DFT results

Formula  Symmetry  Case  Theory  Remark  Surface energy [J/m2]
InNi5  Cmmm, no. 65  (100) face, 3.6 Å thick film  HSE  doubtful: it includes the strain energy of another functional's geometry  1.2
KClF2  R-3m, no. 166  (11-20) face, 8.6 Å thick film  HSE  -  0.1
GaCuAuSc  F-43m, no. 216  (110) face, 8.9 Å thick film  r²SCAN  -  1.2
LuRbFr2F6  Fm-3m, no. 225  (110) face, 13.6 Å thick film  PET-MAD-S 1.6 (machine-learned potential)  -  0.3
Zn3Pd2Ti  P4mm, no. 99  (110) face, 6.7 Å thick film  MACE-MPA-0 (machine-learned potential)  -  1.1
MoCr4  I4/m  (100) surface, 12.9 Å film  MS0  doubtful: it includes the strain energy of another functional's geometry  3.4
MgHfZn  P4/nmm  (100) surface, 9.6 Å film  MACE-MPA-0 (machine-learned potential)  -  1.3
B2NP  Pmc21  (110) surface, 5.0 Å film  PBEsol+D3(BJ)  doubtful: it includes the strain energy of another functional's geometry  0.7
SnIn2ZnSr  I4mm, no. 107  (100) face, 7.1 Å thick film  HSE  doubtful: it includes the strain energy of another functional's geometry  0.5
CuLaCaTe3  P21/m, no. 11  (001) face, 9.6 Å thick film  MACE-MPA-0 (machine-learned potential)  -  0.2
Zn5ZrMg4  P4/mmm, no. 123  (110) face, 6.8 Å thick film  WC  doubtful: it includes the strain energy of another functional's geometry  1.2
Al2Cu4Y  I4/mmm, no. 139  (101) face, 7.9 Å thick film  DFT-LDA  doubtful: it includes the strain energy of another functional's geometry  1.7